Computed values

Compound & Space group & Case & Theory & Result \\
\hline
cubic LiAu2Sn intermetallic & Fm-3m & - & PBEsol & DOS within ~0.2 eV of E_F 0.285 states/eV per atom; direction-averaged Drude plasma frequency 6.846 eV; orientation-averaged ρλ product 11.24 10⁻¹⁶ Ω m² \\
cubic nickel copper telluride (NiCuTe) & F-43m & at p = 5 GPa & LDA & lowest zone-center optical phonon frequency (negative if imaginary) 143.8 cm^-1 \\